DFT results

Formula, Symmetry, Method, Remark, Formation energy referenced to the C2/m phases of La4N2O3 and Sc4N2O3 [meV/atom]
La2Sc2N2O3, Cm, mBEEF, doubtful: it includes the strain energy of another functional's geometry, 109.4